Computed values

| Compound | Space group | Case | Method | Remark | Result |
|---|---|---|---|---|---|
| SrLa2Cu2O6 | I4/mmm | -1% uniaxial strain along [100] | DFT (PBEsol) | - | volume per atom 13 Å³ per atom |
| cubic germanium(IV) nitride (Ge3N4) | Fd-3m, cubic | on the lattice of Si3N4 | HSE06@PBE | - | calculated smallest valence-to-conduction band gap at the same k-point 4.189 eV |
| ScIn3O6 | R32 | R32 order with 50% unlike pairs | DFT (PBE) | doubtful | hole conductivity effective mass (directional harmonic mean) 2.065 m_e |
| orthorhombic Ni4Pt2Si3 | Amm2, orthorhombic | - | DFT (PBE) | - | longest Pt bond length in the first coordination shell 2.432 Å |